DFT results

Compound	Space group	Case	Functional	Remark	Result
C2H4As4	Cc	-	TM	doubtful	reciprocal of the direction-averaged inverse hole effective mass 1.269 mₑ
SnCd3Se4	I4/mmm	-	DFT (r2SCAN)	-	theoretical band gap 0.0 eV
Ag2Sb2MnSe6	C2/m, monoclinic	-	vdW-DF2	-	magnetic moment 0.3 Bohr magnetons per atom
WCl6 (tungsten hexachloride)	R-3, rhombohedral	at a pressure of 3 GPa	HSE06+D3	-	ΔV/V_0 -19.34 %